Formula & Symmetry & System & Functional & Remark & Lattice thermal conductivity at 300 K (with only the defect's force-constant change, as if it had no mass) [W/(m K)] \\
\hline
zinc-blende GaAs & F-43m & interstitial H, charge +1, no free-carrier scattering, 1e20 defects/cm³ & PBEsol (partly with r2SCAN force constants) + T-matrix and Boltzmann transport & the same calculation in r2SCAN missed its lab check on dopants that give free carriers; the defect's scattering is probably a little low; from a small supercell, whose images affect the defect strongly; rough, as an atom is too loosely held to be harmonic & 20.7 \\